formula & space group & method & logarithmic volume derivative of the magnetic moment & incompressibility K [GPa] \\
\hline
manganese dicyanamide & #58 & r2SCAN & 0.00 & 6.8 \\
Ni5Ga & Cmmm & r2SCAN & 1.68 & 205 \\
(O2)PtF6 & R-3 & r²SCAN+rVV10 & 0.56 & 16.8 \\
LiReO$_{3}$ & No. 161 & r2SCAN & 0.71 & 155 \\
VRu$_{3}$ & No. 194 & r2SCAN & 8.72 & 292 \\
MnSnSe3 & P21/m & r²SCAN+rVV10 & 0.21 & 32.5 \\
Zr$_{4}$Zn$_{3}$ & No. 191 & r2SCAN & 3.62 & 103 \\
VNi4Ge & C2/m & r2SCAN & 5.08 & 218 \\